Calculated properties

| compound | space group | system | theory | result |
|---|---|---|---|---|
| CaCu2Zn9 | P6/mmm | neutral Cu interstitial, 36-atom cell | GGA-PBEsol | DOS near EF (about ±0.4 eV) 0.247 states/eV per atom |
| Ta₆W₅Ru | Immm | neutral ruthenium antisite on the tungsten site (site 3 of 3), 24 atoms per supercell | LDA | DOS near EF (about ±0.4 eV) 0.502 states/eV per atom |
| LaGa2 | P6/mmm | - | HSE | DOS near EF (about ±0.4 eV) 0.414 states/eV per atom |
| Pt₇Al | Fm3̄m | gallium-for-aluminum substitution, 1-in-4 replacement | HSE | DOS near EF (about ±0.4 eV) 0.763 states/eV per atom |
| Nb₃Mo₂ | I4/mmm | - | LDA | DOS near EF (about ±0.4 eV) 0.825 states/eV per atom |
| Ta₄Nb₃ | R3̄m | neutral tantalum vacancy (next to 4 Nb and 4 Ta), 28 atoms per supercell | OFR2 | DOS near EF (about ±0.4 eV) 1.258 states/eV per atom |
| Sc2AsTe | P63/mmc | - | HSE | DOS near EF (about ±0.4 eV) 0.396 states/eV per atom |
| MnSn₄ | Fmmm | neutral oxygen at an interstitial site, 30 atoms per supercell | HSE | DOS near EF (about ±0.4 eV) 0.412 states/eV per atom; spin polarization near the Fermi level -0.04 %; net spin magnetic moment per cell 0.106 Bohr magnetons |